amorphous InGaZnO4 (cooled at 270 K/ps), O atom (bonded to 1 In, 2 Ga and 1 Zn; 2.89 Å from the defect) at an O vacancy (charge +2; the missing O was bonded to 1 In, 1 Ga and 1 Zn; nearest metals In at 1.9 Å, Zn at 2.0 Å, Ga at 2.5 Å, Ga at 3.1 Å and Ga at 3.3 Å) / r²SCAN (remark: not checked against measurements; a learned potential made the glass; without the cell's charged background, about 0.2 eV higher per unit of positive charge; with the core hole its sign may differ) / ΔE_B(O 1s, initial state) with respect to the pristine-film O average: 0.47 eV / initial-state contribution to the O 1s binding energy shift, referenced to the same atom with no defect present: -0.11 eV